Simulation summary

Task: estimate the HSE06 result for Al₂GaSb₃ (I-4m2, #119) (at 0.5 GPa).
Answer: calculated VBM–CBM gap 1.4 eV

Task: estimate the PBEsol result for ZrTi2CuGa2 (I4/mmm).
Answer: calculated VBM–CBM gap 0.0 eV

Q: What does optB86b-vdW give for S₂SeTe₃Zr₃ (R3, #146)?
A: The calculated VBM–CBM gap is 0.0 eV.

Q: What does B1WC give for zinc-blende mercury selenide (remark: doubtful: the run may have ended in a false, metastable or unconverged electronic or spin state)?
A: The calculated VBM–CBM gap is 0.4 eV.
Experiment gives it a band gap of 0.0 eV (zero-gap material).